DFT results

As measured, undoped GeO2 (rutile, P42/mnm) has a band gap of 4.68 eV. HSE gives an iridium substitutional on germanium (IrGe) in rutile germanium(IV) oxide (P4₂/mnm) (1-in-8 replacement) (remark: doubtful) a computed width of the largest electronic gap close to E_F of 1.655 eV.

HSE06+D3(BJ) predicts that Hf4 S7 Se3 Sn1 (P3m1) has a computed width of the largest electronic gap close to E_F of 1.120 eV and a computed HOMO-LUMO gap of 1.120 eV.